Computed values

KTlCdSnS4 [I222] / r²SCAN / calculated band gap 2.77 eV